Calculated properties

At the PBE level, NbV3O8 (space group Cm) (treated as non-magnetic) shows a computed electronic band gap of 0.00 eV.